Computed values

AsPO4 (Pnma) was studied in GW (G₀W₀@r2SCAN), where its computed min. direct gap equals 7.90 eV, its VBM quasiparticle weight Z equals 0.78, its spectral weight of the quasiparticle peak at the CBM equals 0.84, its computed band-gap energy (incl. SOC) equals 7.86 eV and its computed direct band gap with SOC equals 7.89 eV.